compound & symmetry & case & method & remark & total magnetization of the cell [μ_B] & largest local magnetic moment (spin contribution) [μ_B] \\
\hline
ordered Hf0.25Zr0.5Ti0.25O2 & P2 & As incorporated on the O sublattice (As_O) (site 4 of 4), with 12.5% arsenic & GGA-PBEsol & doubtful & 0.200 & 0.052 \\
Rb2O6IBr & R3m & N substituting for O (next to 1 I), 16.7% N & GGA-PBEsol & - & 1 & 0.583 \\
fluorite CdF2 & - & neutral F interstitial (F_i), 24-site supercell & GGA-PBEsol & - & 1 & 0.433 \\
In2GaAlO6 & P-6m2 & N substituting for O (next to 1 Al), 1 in 24 & LDA & - & 1 & 0.417 \\
ordered AlP0.5As0.5 & P3m1 & neutral H interstitial (H_i), 36-site supercell & AM05 & doubtful & 0.500 & 0.131 \\
CuAu-I Ga0.5Al0.5As & - & neutral Ga-on-As antisite defect (Ga_As), 32-site supercell & GGA-PBE & doubtful: the moment doesn't fit the electron count, so bands are partly filled on this k-mesh & 0.884 & 0.149 \\
rutile TiO2 & P4_2/mnm & H incorporated on the O sublattice (H_O), substituted fraction x = 1/16 & r²SCAN+D3(BJ)-ATM & - & 0.983 & 0.168 \\
trirutile CoTa2O6 & - & neutral Co-on-Ta antisite defect (Co_Ta), 36-site supercell & r²SCAN & - & 18 & 3.024 \\
GaS & P6_3mc & P incorporated on the S sublattice (P_S) (site 1 of 4), substituted fraction x = 1/24 & LDA & doubtful & 0.000 & 0.000 \\
Li6Cl5Br & P2/m & neutral Cl vacancy (site 2 of 3), 24-atom cell & MS2 & - & 1 & 0.016 \\
InAlO3 & R32 & N incorporated on the O sublattice (N_O) (next to 2 Al and 2 In), with 16.7% nitrogen & WC & - & 1 & 0.262 \\
GeSi3O8 & P2/m & neutral Si vacancy (site 2 of 2), 48-atom cell & PW91 & doubtful: the moment doesn't fit the electron count, so bands are partly filled on this k-mesh & 3.052 & 0.354 \\
ordered MoS0.5Te1.5 & P-3m1 & Nb incorporated on the Mo sublattice (Nb_Mo) (next to 6 Te), substituted fraction x = 1/12 & LDA & doubtful & 0.001 & 0.000 \\
ordered CuGa0.5Al0.5O2 & C2/m & neutral vacant Cu site (Va_Cu), biaxially strained by +2.4% in the (10-10) plane, cell of 32 atoms & LDA & doubtful & 0.002 & 0.001 \\
Cs2Ni3P2I2 & Fmm2 & Cu substituting for Ni (site 2 of 2), 8.33% Cu & GGA-PBE & - & 1 & 0.250 \\
orthorhombic La2Ti2O7 & Cmc2_1 & Ce incorporated on the La sublattice (Ce_La) (7-fold site), substituted fraction x = 1/8 & GGA-PBE & - & 0.999 & 0.734 \\